DFT results

formula  symmetry  case  method  remark  result
cubic Ir (iridium)  Fm3̄m  In solute substituting for Ir at the 60° dislocation with Burgers vector 1/2⟨110⟩, dislocation with b = 1/2⟨110⟩ lying along ⟨110⟩ in the (111) slip plane, defect–image distance 8.1 Å along the line  DFT (PBEsol)  -  distance from In to its nearest atom (at the core) 2.68 Å; Löwdin charge of In (at the core) -0.73 e; distance of its best site from the core's centre 4.2 Å; excess Voronoi volume of its best site in the clean core 8.2 %
polar orthorhombic Hf₀.₅Zr₀.₅O₂ with Ti substituting for 25% of the cations  -  zero stress, one Hf₁₂Zr₁₂Ti₈O₆₄ special quasirandom structure (SQS)  r²SCAN+rVV10  -  mean static permittivity (at fixed strain) 33.0; static permittivity along the long axis a (at fixed strain) 25.6; static permittivity along b (at fixed strain) 37.8; static permittivity along the polar axis c (at fixed strain) 35.5
corundum (aluminum(III) oxide)  -  interstitial H atom neighboring a Ge substitutional on Al, charge +1, spin 1/2, about C1 symmetry, nucleus: H with 1 O at 0.99 Å, part of the defect, 3.37 Å from the atom with the most spin  DD-PBE0 on HSE06 geometries  this charge is never the stable one  isotropic ¹H hyperfine coupling a 39.4 MHz; axial ¹H hyperfine coupling b (A∥ = a + 2b) 2.49 MHz; net spin on the atom (in its Voronoi cell) 0.013 electrons
the gas-phase dissociative ionization e⁻ + O2CH → CO2⁺ + H + 2 e⁻  -  parent molecule: the neutral radical of the formato ligand  r²SCAN-D4//ωB97X-D3(BJ)  not checked against measurements  thermochemical threshold energy at 0 K 13.23 eV
polar orthorhombic (Pca21) ZrO₂ with Sb on 6.25% of the cation sites and compensating vacancies on 1.56% of the O sites  -  stress-free, one Zr₃₀Sb₂O₆₃ SQS, homogeneous ferroelectric reversal, oxygen shifting across the cation planes via the Pbcm phase  HSE06 on r²SCAN+rVV10 geometries  not checked against measurements  switching barrier 162.2 meV per formula unit
amorphous InGaZnO₄ with a low mass density of 5.53 g cm⁻³  -  In atom (bonded to 5 O; 3.92 Å from the defect) at an O vacancy holding one H (charge +1; as H on metal; the missing O was bonded to 1 Ga and 3 Zn; nearest metals Ga at 1.9 Å, Zn at 2.1 Å, Zn at 2.7 Å, Zn at 3.3 Å and Zn at 3.4 Å)  LAK on r²SCAN geometries  such values missed their lab check, which had only other elements; a learned potential made the glass  quadrupole coupling C_Q of ¹¹⁵In 315 MHz
parkerite-type Bi₂Ni₃S₂  -  r2SCAN-optimized geometry, lattice parameters a > b > c  r²SCAN + Boltzmann transport with a constant mean free path  this method missed its lab check; the bands' parts of the mean Hall coefficient nearly cancel, so unequal scattering could change even its sign  apparent carrier density from the size of the mean Hall coefficient at 295 K 5.45 ×10²² cm⁻³; Hall mobility at 295 K per nm of mean free path 0.532 cm²/(V s)
aqueous conversion of [TiO(H3SiO4)(OH)2]⁻ (tetrahedral, singlet, ligand bound by 1 O, protonated at O ×3) to [Ti(H3SiO4)(OH)4]⁻ (trigonal bipyramidal, singlet, ligand bound by 1 O, protonated at O ×3)  -  balanced by liquid water; ligand, in any protonation state: silicate  PBE0-D3(BJ)/SMD//B3LYP-D4 with no outer waters  not checked against measurements  standard Gibbs energy change at 25 °C 19.0 kJ/mol
amorphous SiO2 with 4.1 OH per nm²  -  band of the rock of CH3 bonded to N (the 3rd highest in wavenumber of 4 such; one mode per cell) at the reacting site after the step O-H* + O-Hf(C5H5)(NMe2)2* → (O)2Hf(C5H5)(NMe2)* + HNMe2 (earlier: HfCp(NMe2)3 binds at O-H and loses NMe2 as HNMe2), 1.5 nm² cell  r²SCAN+rVV10  not checked against measurements; one small patch, and a learned potential made the glass; the product may have lower forms  infrared intensity (per cell, field normal to the surface) 0.1 km/mol
the gas-phase dissociative ionization e⁻ + Et2O → CH3CH2OCH2CH2 + H⁺ + 2 e⁻  -  parent molecule: diethyl ether  B2GP-PLYP-D3(BJ)//ωB97X-D3(BJ)  this method's mean absolute error is over its lab check's limit  thermochemical threshold energy at 0 K 17.82 eV
neutral V atom interacting with a neutral Se atom in vacuum  -  lowest electronic state found, positive when Se carries the partial positive charge  scalar-relativistic r²SCAN  -  dipole moment (1.2 Å apart) 0.45 D; dipole moment (1.3 Å apart) -0.28 D; dipole moment (1.4 Å apart) -1.44 D; dipole moment (1.5 Å apart) -2.18 D; dipole moment (1.6 Å apart) -2.74 D; dipole moment (1.8 Å apart) -3.71 D
amorphous TiO₂ film surface with an areal OH density of 4.1/nm²  -  reaction O-H* + Ru(tmm)(CO)3 → O-Ru(CO)3(tmm·H)* (Ru(tmm)(CO)3 = tricarbonyl(trimethylenemethane)ruthenium) at a full inhibitor layer of butanethiol (bound by BuSH + OH* → C4H9S* + H2O; 2.7 per nm²), less one molecule per cell,, 10 Pa gas pressure, 1.46 nm² cell  transition-state theory on HSE06-D3(BJ)//r²SCAN+rVV10  not checked against measurements; one patch of a glass that a learned potential made; with estimated vibrations  log10 of the rate constant of the reaction from the adsorbed state in s⁻¹ (250 °C) 3.4
gas-phase dissociative electron attachment e⁻ + AlMe2(O2CH) → AlMe2 + O2CH⁻  -  -  r²SCAN-D4//ωB97X-D3(BJ)  not checked against measurements  thermochemical threshold energy at 0 K 2.46 eV
the aqueous cleavage of the Si-O bond of Si(CH3)2F-OSiH3 (a cluster model of a low-k organosilicate) by HF  -  3 further explicit waters, etchant at 1 mol/L, associative path  LC-ωPBE-D3(BJ)/SMD//B3LYP-D4  this method missed its lab check  Gibbs energy barrier at 25 °C (largest rise from the reactants or any minimum reached first) 71.7 kJ/mol; log10 of the Eyring rate per bond in s⁻¹ (25 °C, 1 mol/L of etchant) 0.2
gas-phase dissociative ionization e⁻ + Nb(NtBu)Cl2 → NbCl2 + NtBu⁺ (rearranged) + 2 e⁻  -  -  PBE0-D3(BJ)//ωB97X-D3(BJ)  not checked against measurements  thermochemical threshold energy at 0 K 11.14 eV
adsorbed CH₃C(CH)OH on the Ru/Si-terminated (110) surface of CsCl-type RuSi  -  -  rev-vdW-DF2  -  shortest bond from adsorbate C to surface Si 1.86 Å; shortest bond from adsorbate C to surface Ru 2.24 Å; shortest bond from adsorbate H to surface Ru 1.90 Å; longest C-H bond length within the adsorbate 1.17 Å; longest C-C bond length within the adsorbate 1.50 Å; C-O bond length within the adsorbate 1.35 Å
solid C3H9B (SMILES CB(C)C)  -  molecular crystal, space group C2/c, 4 formula units per primitive cell  r²SCAN-D4//rev-vdW-DF2  the same calculation in rev-vdW-DF2 missed its lab check on differences between like compounds; melting and decomposition are ignored; the volume may be wrong, to judge by measurements  log10 of the vapor pressure in Pa (-175 °C) -2.3; log10 of the vapor pressure in Pa (-125 °C) 3.1; log10 of the vapor pressure in Pa (-75 °C) 5.8; log10 of the vapor pressure in Pa (25 °C) 8.3; sublimation temperature at a vapor pressure of 1 Torr 135 K
sinoite (disilicon dinitride oxide)  -  Li substitutional on Si  DD-RSH-CAM  -  distance from the Li atom to its nearest neighbour, O (charge +3) 1.74 Å; displacement of the Li atom from the lattice site (charge +3) 2.50 Å; distance from the Li atom to its nearest neighbour, O (charge 0) 1.70 Å; displacement of the Li atom from the lattice site (charge 0) 0.13 Å; distance from the Li atom to its nearest neighbour, O (charge -1) 1.70 Å; displacement of the Li atom from the lattice site (charge -1) 0.20 Å
RuO₃ adsorbed on CO-precovered Ru(0001) with 7.9 CO per nm²  -  in-plane cell area 1.02 nm²  optB88-vdW//rev-vdW-DF2  the same calculation in rev-vdW-DF2 missed its lab check on clean surfaces  adsorption energy (negative if bound) -3.76 eV; change in adsorption energy from the clean surface (positive if weaker) 1.12 eV
wurtzite ZnO with 25% Ca on the cation sublattice  -  (0001)-oriented film at +1% biaxial strain, single Zn₃₆Ca₁₂O₄₈ special quasirandom structure  DFT-LDA  not checked against measurements  lattice constant a 3.357 Å; lattice constant c 5.084 Å
solid Zr2(thd)2(OiPr)6  -  molecular crystal, space group P-1, 1 formula unit per primitive cell, an ordered model of a disordered crystal  rev-vdW-DF2  -  density 1.272 g/cm³; lowest optical phonon wavenumber at Γ 33 cm-1
substitutional Sr on the Hf site with a paired O vacancy at the 180° domain boundary on the (100) plane in polar Pca2₁ HfO₂  -  with the tetragonal pattern reversed and the polar layers in register, charge 0, defect at (0, 0, 0) and (0.25, -0.25, 0.25) of the non-polar parent's cell, 3-fold O site, one defect per 51 Å² of wall  r²SCAN on r²SCAN+rVV10 geometries  not checked against measurements; the wall slides freely from some places  binding energy to the wall (positive if they attract) 1.350 eV
gaseous RuH4⁻  -  doublet, anion of: ruthenium tetrahydride  ωB97X-D3(BJ)  -  Hirshfeld charge on the Ru atom -0.14 e; least positive Hirshfeld charge on one H atom -0.28 e; most positive Hirshfeld charge on one H atom -0.17 e; Hirshfeld spin population on the Ru atom 0.90; lowest Hirshfeld spin population on one H atom 0.01; highest Hirshfeld spin population on one H atom 0.05
gas-phase reaction Hf(CH3)2Cp2 + HOSiH2OSiH2OH → Hf(OSiH2OSiH2OH)(CH3)Cp2 + CH4  -  path: proton relay through the neighboring OH; second reactant: a molecular model of a pair of neighbouring silanols; surface modeled: silica  PW6B95-D3(BJ)//ωB97X-D3(BJ)  not checked against measurements; the direct proton transfer may be lower  activation enthalpy at 298 K (from separated reactants, singlet path) -0.7 kJ/mol